Crystal & Symmetry & System & Method & Remark & Highest phonon wavenumber at q = 0 (without LO–TO splitting) [cm^-1] \\
\hline
SnCd$_5$SeTe$_5$ & Pm, monoclinic & - & PET-OMat-S (machine-learned potential) & without LO-TO splitting & 164 \\
BaSeI & Immm, orthorhombic & - & PET-MAD-S 1.6 (machine-learned potential) & without LO-TO splitting & 277 \\
Hg$_3$PI$_3$ & Pm, monoclinic & - & PET-OMAD-S (machine-learned potential) & without LO-TO splitting & 337 \\
Co$_2$Ni$_2$CuAl$_5$ & P2/m, monoclinic & - & EAM (force field) & without LO-TO splitting & 309 \\
Fe2NiB2 & P4/mbm & - & SevenNet-0 (machine-learned potential) & without LO-TO splitting & 735 \\
Sn4ZnTe5 & I4/mmm & - & PET-OMat-S (machine-learned potential) & without LO-TO splitting & 133 \\
C$_{32}$H$_{34}$N$_2$O$_2$S$_2$ & P$\bar{1}$, triclinic & at 4.5 gigapascals & HSE06+D3(BJ) & without LO-TO splitting & 3306 \\
Ag$_4$SiGeS$_6$ & P1, triclinic & - & PET-OMat-S (machine-learned potential) & without LO-TO splitting & 536 \\
Cd6S2SeTe3 & C2/m & - & PET-OMat-S (machine-learned potential) & without LO-TO splitting & 169 \\
C$_8$H$_6$O$_4$ & P$\bar{1}$, triclinic & - & rVV10 & without LO-TO splitting & 3157 \\
Ni$_4$In$_5$ & I4/mmm, tetragonal & - & PBEsol & without LO-TO splitting & 198 \\
CuGa$_2$Te$_4$ & P$\bar{4}$2m, tetragonal & - & PBEsol & without LO-TO splitting & 227 \\
La$_3$Pd$_2$ & I4/mmm, tetragonal & - & HSE06 & doubtful: it relaxed to a cell whose proportions differ from the given one's by over 8%; without LO-TO splitting & 111 \\
Mg$_2$Zn$_2$S$_3$Te & Pmmm, orthorhombic & - & PET-OMat-S (machine-learned potential) & without LO-TO splitting & 296 \\
Co$_2$Pt$_2$Ni$_3$ & Cmmm, orthorhombic & - & MACE-MPA-0 (machine-learned potential) & without LO-TO splitting & 284 \\
Ru2GeSi & P21 & - & MACE-MPA-0 (machine-learned potential) & without LO-TO splitting & 409 \\
Cd$_4$SnSe$_2$Te$_3$ & R$\bar{3}$m, rhombohedral & - & PET-OMat-S (machine-learned potential) & without LO-TO splitting & 134 \\
BaSb$_7$O$_9$ & P4/mmm, tetragonal & - & PBEsol & without LO-TO splitting & 686 \\
Cu$_6$Si$_2$O$_7$ & P2/c, monoclinic & - & SevenNet-0 (machine-learned potential) & without LO-TO splitting & 1046 \\
AgCu3S2 & R-3m & - & PET-OMAD-S (machine-learned potential) & without LO-TO splitting & 226 \\
Mg$_3$ZnSTe$_3$ & R3m, rhombohedral & - & PBEsol & without LO-TO splitting & 297 \\
AuAs$_3$O$_6$ & P2/m, monoclinic & - & r2SCAN & without LO-TO splitting & 639 \\
BaZrNi2Sb2 & R3m & - & SevenNet-0 (machine-learned potential) & without LO-TO splitting & 236 \\
Rh4AgCu & Amm2 & - & PET-OMat-S (machine-learned potential) & without LO-TO splitting & 227 \\
Pb$_2$HfTiO$_6$ & P4/mmm, tetragonal & - & SevenNet-0+D3(BJ) (machine-learned potential) & without LO-TO splitting & 738 \\
Ni$_2$Si & Fm$\bar{3}$m, cubic & at the lattice parameters of Pd$_2$Si & LDA & without LO-TO splitting & 273 \\
CrPt7 & I4/mmm & - & MACE-MPA-0 (machine-learned potential) & without LO-TO splitting & 200 \\
Cd$_2$HgZnS$_4$ & Pm, monoclinic & - & Stillinger-Weber (force field) & without LO-TO splitting & 425 \\
C$_{28}$H$_{12}$F$_4$N$_4$O$_2$S$_2$ & P$\bar{1}$, triclinic & at 1 gigapascals & r2SCAN+D3(BJ) & without LO-TO splitting & 3218 \\
LuCu5 & F-43m & - & PBEsol & without LO-TO splitting & 336 \\
Ta$_3$TiO$_8$ & I$\bar{4}$2m, tetragonal & - & SevenNet-l3i5 (machine-learned potential) & without LO-TO splitting & 589 \\
MnPt$_7$ & I4/mmm, tetragonal & - & MACE-MPA-0 (machine-learned potential) & without LO-TO splitting & 198 \\